Simulation summary

[ωB97M-V/SMD//B3LYP-D4 with no outer waters] aqueous conversion of [La(C6H5O7)(H2O)6] (tricapped trigonal prismatic, singlet, ligand bound by 3 carboxyl O, protonated at alcohol O) to [La(C6H5O7)(H2O)5] (dodecahedral, singlet, ligand bound by 1 alcohol OH and 2 carboxyl O, protonated at coordinated alcohol O), balanced by liquid water; ligand, in any protonation state: citrate (remark: not checked against measurements): standard Gibbs energy difference (products − reactants) at 25 °C = -8.1 kJ/mol
[r²SCAN] O at an interstitial site in amorphous In-Zn oxide (In:Zn = 5:1 at. ratio), at the position where it settles into a peroxide moiety at charge 0, one O bridging In atoms at 2.11 and 2.17 Å, the other bridging In atoms at 2.12 and 2.16 Å (remark: a learned potential made the glass; not checked against measurements, and a related check on crystals missed; a single hole may be bound too weakly; one site in one model; includes a lasting rearrangement of the glass; a lower form of another sort isn't counted): effective correlation energy U = -1.09 eV
[DD-r2SCAN] C (space group Fd-3m), B on C's site next to N on C's site, in its lowest form at each charge: relaxation volume in charge state 0 = 1.1 Å³, dE_f/dε for biaxial strain in the (001) plane, tension positive, q = 0 = -57 meV/%, strain sensitivity of the defect formation energy under [110] uniaxial tensile stress, signed minimum over orientations (q = 0) = -30 meV/%, dE_f/dε for uniaxial stress ∥ [110] (ε > 0 in tension, q = 0, max. over orientations) = -26 meV/%
[HSE06] monoclinic HfO2 (space group P21/c), Mg on Hf's site, in its lowest form at each charge (remark: not checked against measurements): relaxation volume in charge state 0 = -0.5 Å³, dE_f/dε for biaxial strain in the (001) plane, tension positive, q = 0 = 17 meV/%, formation energy change per unit tensile strain under [100] uniaxial stress, defect charge 0 = -29 meV/%